Computed values

Compound & Space group & Case & Functional & Result \\
\hline
Pb3GeSn2 & Imm2 & +3% shear strain between [100] and [010] & DFT (PBE) & ⟨dNN⟩ 2.870 Å; minimum first-shell distance around Ge 2.768 Å; longest Ge bond length in the first coordination shell 2.837 Å \\
Sc2GaN3 & #71 & uniaxial strain ∥ [100]: +1.2% & DFT (PBEsol) & longest Ga bond length in the first coordination shell 2.224 Å; mean ε_trans -0.256 % \\